harmonic transition-state theory on optB88-vdW//rev-vdW-DF2 gives the reaction Ru(C2H4)Cl3* → RuCl3* + C2H4* on Ru(0001) (remark: the same calculation in rev-vdW-DF2 missed its lab check on barriers; further bonds break past the saddle) a log10 of the forward rate constant in s⁻¹ at 200 °C of 7.5, a log10 of the forward rate constant in s⁻¹ at 300 °C of 8.5, a log10 of the forward rate constant in s⁻¹ at 400 °C of 9.2 and a base-10 logarithm of the per-site reverse rate constant in s⁻¹ at 300 °C and unit coverages of 10.0.
harmonic transition-state theory on optB88-vdW//rev-vdW-DF2 predicts that the reaction Al(Me-amd)(CH3)* → Al(Me-amd)* + CH3* on Rh(111) (Me-amd: N,N'-dimethylacetamidinate) (remark: the same calculation in rev-vdW-DF2 missed its lab check on barriers; no saddle, as the path falls straight to the products) has a log10 of the forward rate constant in s⁻¹ at 200 °C of 8.2, a log10 of the forward rate constant in s⁻¹ at 300 °C of 9.5, a log10 of the forward rate constant in s⁻¹ at 400 °C of 10.4 and a base-10 logarithm of the per-site reverse rate constant in s⁻¹ at 300 °C and unit coverages of 10.4.
harmonic transition-state theory on RPBE//rev-vdW-DF2 predicts that the reaction Ti(CH3)Cl3* → TiCl3* + CH3* on Si-terminated C49-TiSi2(021) (axes a < c < b) (remark: DFT didn't follow the whole path; the reactant is unbound in this method, so this means little) has a log10 of the forward rate constant in s⁻¹ at 200 °C of 1.7, a log10 of the forward rate constant in s⁻¹ at 300 °C of 3.4 and a log10 of the forward rate constant in s⁻¹ at 400 °C of 4.7.
harmonic transition-state theory on optB88-vdW//rev-vdW-DF2 predicts that the reaction MoO(OH)* + H* → MoO* + H2O* on Si-terminated hexagonal MoSi2(10-11) (remark: the same calculation in rev-vdW-DF2 missed its lab check on barriers; the barrier may be far too high, as the path may not begin at the reactant's lowest pose; only an estimate, as no saddle converged) has a log10 of the forward reaction rate per site in s⁻¹ at unit coverages and 200 °C of -9.9, a log10 of the forward reaction rate per site in s⁻¹ at unit coverages and 300 °C of -5.3, a log10 of the forward reaction rate per site in s⁻¹ at unit coverages and 400 °C of -2.1 and a base-10 logarithm of the per-site reverse rate constant in s⁻¹ at 300 °C and unit coverages of 7.7.
harmonic transition-state theory on r2SCAN+rVV10//rev-vdW-DF2 predicts that the reaction CHCCHCHCC* → CCCHCHCC* + H* on Mo(110) (remark: the same calculation in rev-vdW-DF2 missed its lab check on barriers) has a log10 of the forward rate constant in s⁻¹ at 200 °C of 3.1, a log10 of the forward rate constant in s⁻¹ at 300 °C of 4.9, a log10 of the forward rate constant in s⁻¹ at 400 °C of 6.2 and a base-10 logarithm of the per-site reverse rate constant in s⁻¹ at 300 °C and unit coverages of 4.0.
harmonic transition-state theory on rev-vdW-DF2 predicts that the reaction BHCl2* → BHCl* + Cl* on Ir(111) (remark: this method missed its lab check on barriers) has a log10 of the forward rate constant in s⁻¹ at 200 °C of 11.7, a log10 of the forward rate constant in s⁻¹ at 300 °C of 12.0, a log10 of the forward rate constant in s⁻¹ at 400 °C of 12.1, a base-10 logarithm of the per-site reverse rate constant in s⁻¹ at 300 °C and unit coverages of 7.9 and a log10 of the reactive sticking probability at 300 °C of 0.0.